First-principles data

Task: estimate the r2SCAN result for Cr on Si's site at the C core of the Frank partial of vacancy type in SiC (space group P63mc) (4H polytype, Burgers vector 1/4[0001], line along ⟨11-20⟩, fault plane (0001), lowest core structure found, one defect per 12.3 Å of line) (remark: not checked against measurements).
Answer: (0/-1) transition level above the bulk valence band maximum for the defect at the dislocation core 1.56 eV and ε(0/-1) − E_VBM in the bulk 2.22 eV

Task: estimate the r2SCAN result for Ta_i at the undissociated 60° dislocation core in Si (space group Fd-3m, #227) (Burgers vector 1/2⟨110⟩, line along ⟨110⟩, glide plane (111), core structure: glide set, with a 5/7 ring and its core atoms paired along the line, one defect per 15.4 Å of line) (remark: not checked against measurements).
Answer: ε(+2/+1) − E_VBM in the bulk 0.13 eV, ε(+1/0) − E_VBM in the bulk 0.27 eV and ε(0/-1) − E_VBM in the bulk 0.65 eV